Calculated properties

SmPdSb2 [P4/nmm], (101) surface by DFT (r2SCAN) => work function 4.56 eV
Sr7Bi3O2 [I4/mmm], (101) surface by r²SCAN+rVV10 => work function 2.77 eV
TmTaB4(11-24) surface [No. 191] by DFT (r2SCAN) => work function 3.67 eV
CaCu10Zn2 [Fmmm], (113) surface by DFT (r2SCAN) => work function 4.14 eV
ScSi2(151) surface [No. 65] by DFT (r2SCAN) => work function 4.22 eV
Y2B3C2(101) surface [No. 65] by DFT (r2SCAN) => work function 2.88 eV
Ti3GeC(010) surface [No. 63] by DFT (r2SCAN) => work function 4.77 eV
MnAlSi(110) surface [No. 107], spin polarization neglected by DFT (r2SCAN) => work function 4.30 eV